Relaxed structures from a DFT study of O2 adsorbed on Al/Cu-terminated θ-CuAl2(101)

They can include metastable forms and reference structures, such as a clean host or a free molecule. Learned potentials proposed many of the starting structures, and made any amorphous part.

A slab (Al48Cu24O2), relaxed in rev-vdW-DF2 with the first 30 atoms held:
74
Lattice="12.0884 0 0 -3.0221 11.6434 0 0 0 20" pbc="T T F"
Al 3.979 2.763 6
Al 10.023 2.763 6
Al 0.957 6.644 6
Al 7.001 6.644 6
Al -2.065 10.525 6
Al 3.979 10.525 6
Cu 0 1.254 6.348
Cu 6.044 1.254 6.348
Cu 3.022 5.135 6.348
Cu 9.066 5.135 6.348
Cu 0 9.016 6.348
Cu 6.044 9.016 6.348
Al 0.957 3.626 6.696
Al 7.001 3.626 6.696
Al 3.979 7.507 6.696
Al 10.023 7.507 6.696
Al 0.957 11.388 6.696
Al 7.001 11.388 6.696
Al 2.065 1.235 7.896
Al 8.11 1.235 7.896
Al -0.957 5.116 7.896
Al 5.088 5.116 7.896
Al 2.065 8.997 7.896
Al 8.11 8.997 7.896
Cu 3.022 3.607 8.244
Cu 9.066 3.607 8.244
Cu 0 7.488 8.244
Cu 6.044 7.488 8.244
Cu 3.022 11.369 8.244
Cu 9.066 11.369 8.244
Al 5.078 2.095 8.585
Al 11.114 2.083 8.581
Al 2.063 5.976 8.586
Al 8.089 5.971 8.587
Al -0.977 9.838 8.613
Al 5.053 9.833 8.613
Al 0.955 3.574 9.733
Al 7.024 3.566 9.747
Al 7.007 11.332 9.735
Al 0.951 11.351 9.715
Al 4.002 7.447 9.789
Al 10.025 7.443 9.758
Cu 3.002 2.049 10.125
Cu 9.056 2.045 10.134
Cu -0.007 5.937 10.139
Cu 6.041 5.922 10.147
Cu 3.007 9.801 10.203
Cu 9.036 9.803 10.152
Al 0.958 0.511 10.499
Al 7.029 0.455 10.52
Al 4.028 4.334 10.464
Al 10.021 4.394 10.494
Al 0.978 8.284 10.56
Al 6.876 8.306 10.602
Al 11.103 2.022 11.645
Al 2.033 5.779 11.607
Al 8.067 5.898 11.63
Al 5.028 1.98 11.67
Al -0.959 9.811 11.7
Al 5.002 9.876 11.934
Cu 2.993 0.479 12.021
Cu 9.141 0.471 12.021
Cu -0.006 4.321 12.019
Cu 6.105 4.251 12.013
Cu 9.084 8.212 12.024
Cu 3.016 7.994 12.055
Al 1.679 2.581 12.33
Al -1.361 6.42 12.339
Al 7.758 10.349 12.343
Al 1.931 10.774 12.3
Al 7.729 2.491 12.353
Al 4.673 6.214 12.38
O 3.941 9.292 13.323
O 2.986 10.433 13.687

A slab (Al48Cu24O2), relaxed in rev-vdW-DF2 with the first 30 atoms held:
74
Lattice="12.0884 0 0 -3.0221 11.6434 0 0 0 20" pbc="T T F"
Al 3.979 2.763 6
Al 10.023 2.763 6
Al 0.957 6.644 6
Al 7.001 6.644 6
Al -2.065 10.525 6
Al 3.979 10.525 6
Cu 0 1.254 6.348
Cu 6.044 1.254 6.348
Cu 3.022 5.135 6.348
Cu 9.066 5.135 6.348
Cu 0 9.016 6.348
Cu 6.044 9.016 6.348
Al 0.957 3.626 6.696
Al 7.001 3.626 6.696
Al 3.979 7.507 6.696
Al 10.023 7.507 6.696
Al 0.957 11.388 6.696
Al 7.001 11.388 6.696
Al 2.065 1.235 7.896
Al 8.11 1.235 7.896
Al -0.957 5.116 7.896
Al 5.088 5.116 7.896
Al 2.065 8.997 7.896
Al 8.11 8.997 7.896
Cu 3.022 3.607 8.244
Cu 9.066 3.607 8.244
Cu 0 7.488 8.244
Cu 6.044 7.488 8.244
Cu 3.022 11.369 8.244
Cu 9.066 11.369 8.244
Al 5.085 2.11 8.579
Al 11.149 2.09 8.587
Al 2.029 5.946 8.6
Al 8.097 5.963 8.601
Al -0.986 9.845 8.595
Al 5.096 9.841 8.595
Al 3.967 7.396 9.748
Al 7.029 11.325 9.722
Al 0.955 11.374 9.731
Al 7.051 3.497 9.808
Al 0.996 3.585 9.779
Al 10.011 7.439 9.784
Cu 6 5.765 10.033
Cu 9.11 2.024 10.138
Cu -0.056 5.936 10.144
Cu 3.025 9.804 10.113
Cu 3.077 2.173 10.224
Cu 9.042 9.776 10.162
Al 7.149 0.43 10.432
Al 1.026 0.516 10.476
Al 10.098 4.317 10.474
Al 0.979 8.315 10.485
Al 6.984 8.261 10.596
Al 3.966 4.464 11.079
Al 5.154 1.801 11.568
Al -0.901 9.871 11.603
Al 11.129 1.931 11.661
Al 1.872 6.029 11.735
Al 5.048 9.791 11.698
Al 8.111 5.744 11.809
Cu 9.171 0.375 12.034
Cu 3.072 0.468 12.04
O 6.767 6.992 12.041
Cu 3.069 8.251 12.032
Cu 6.274 3.994 12.149
Cu 0.018 4.282 12.056
Cu 9.337 8.284 12.092
Al 1.777 10.393 12.325
Al 7.87 10.386 12.331
Al 1.645 2.491 12.396
Al -1.354 6.333 12.384
Al 4.963 6.84 12.422
Al 7.862 2.34 12.451
O 4.711 5.099 12.662

A slab (Al48Cu24O2), relaxed in rev-vdW-DF2 with the first 30 atoms held:
74
Lattice="12.0884 0 0 -3.0221 11.6434 0 0 0 20" pbc="T T F"
Al 3.979 2.763 6
Al 10.023 2.763 6
Al 0.957 6.644 6
Al 7.001 6.644 6
Al -2.065 10.525 6
Al 3.979 10.525 6
Cu 0 1.254 6.348
Cu 6.044 1.254 6.348
Cu 3.022 5.135 6.348
Cu 9.066 5.135 6.348
Cu 0 9.016 6.348
Cu 6.044 9.016 6.348
Al 0.957 3.626 6.696
Al 7.001 3.626 6.696
Al 3.979 7.507 6.696
Al 10.023 7.507 6.696
Al 0.957 11.388 6.696
Al 7.001 11.388 6.696
Al 2.065 1.235 7.896
Al 8.11 1.235 7.896
Al -0.957 5.116 7.896
Al 5.088 5.116 7.896
Al 2.065 8.997 7.896
Al 8.11 8.997 7.896
Cu 3.022 3.607 8.244
Cu 9.066 3.607 8.244
Cu 0 7.488 8.244
Cu 6.044 7.488 8.244
Cu 3.022 11.369 8.244
Cu 9.066 11.369 8.244
Al 5.049 2.078 8.594
Al 11.145 2.092 8.631
Al 2.042 5.962 8.599
Al 8.079 5.965 8.577
Al -0.982 9.844 8.576
Al 5.064 9.845 8.585
Al 7.004 3.559 9.743
Al 3.99 7.46 9.73
Al 10.018 7.454 9.728
Al 0.964 11.313 9.733
Al 6.999 11.327 9.742
Al 0.981 3.601 9.8
Cu 9.05 2.043 10.145
Cu 6.024 5.92 10.134
Cu 3.003 9.796 10.141
Cu 9.041 9.801 10.134
Cu 2.999 2.052 10.168
Cu 0.005 5.928 10.19
Al 0.969 0.455 10.498
Al 6.987 0.498 10.497
Al 3.919 4.423 10.533
Al 9.978 4.408 10.495
Al 0.987 8.201 10.548
Al 6.973 8.28 10.496
Al -1.003 9.713 11.637
Al 5.022 1.989 11.664
Al 11.085 1.955 11.661
Al 8.042 5.921 11.658
Al 5.035 9.775 11.664
Al 2.051 5.888 11.862
Cu 3.042 0.374 11.986
Cu 9.061 0.43 12.022
Cu 6.063 4.305 12.005
Cu 3.067 8.198 12.036
Cu 9.022 8.227 12.024
Cu -0.223 4.275 12.052
Al 1.69 2.482 12.3
Al 7.683 2.507 12.339
Al -1.384 6.528 12.298
Al 4.749 6.456 12.302
Al 1.67 10.27 12.333
Al 7.713 10.333 12.333
O 1.32 4.879 13.232
O 2.266 3.7 13.474
